DFT results

With HSE06 hybrid DFT, we obtain for an O vacancy with added N near the interface of amorphous Al2O3 on amorphous InGaZn4O7 (6.4 Å into the amorphous InGaZn4O7 from interface 1) (remark: one site in one model; the glass itself may hold the carrier; includes a wider rearrangement of the stack; this method missed its lab check) a transition level above valence band of amorphous InGaZn4O7 (+2/-1) of 1.48 eV and a transition level above valence band of amorphous InGaZn4O7 (+1/-1) of 1.48 eV.
Calculations on missing O atom with S added, near the boundary of amorphous HfO$_{2}$ on amorphous InGaZn$_{4}$O$_{7}$ (depth in a-HfO$_{2}$ = 0.2 Å, relative to interface 1) with HSE06 hybrid DFT (remark: one site in one model; a metastable level; includes a wider rearrangement of the stack; this method missed its lab check) yield a transition level above valence band of amorphous InGaZn4O7 (+3/+2) of 1.77 eV and a transition level above valence band of amorphous InGaZn4O7 (+1/0) of 1.43 eV.